DFT results

[ωB97M-V/SMD//B3LYP-D4 with no outer waters] [Zn(C3H4N2)(H2O)5]²⁺ complex in water, octahedral, singlet, ligand bound by 1 ring N, protonated at ring N; ligand, in any protonation state: imidazole: IAO net charge q(Zn) = 1.56 e, intrinsic atomic orbital charge on the imidazole ligand = 0.12 e, IAO group charge averaged over the water ligands = 0.06 e, IAO charge on the most positive H = 0.432 e
[PBEsol ΔSCF on r2SCAN+rVV10 geometries] bare (110)-oriented tungsten surface, C atom (bonded to 2 H and 2 C) of intact adsorbed (2,4-dimethylpentadienyl)(ethylcyclopentadienyl)ruthenium, adsorbate coverage of 0.88 per nm² (remark: its lab check passed, but had no case like this; partly dissociated, with a bond stretched by over 18%): binding energy of the C 1s photoemission line (zero at the Fermi level, calibrated using one measured line) = 285.03 eV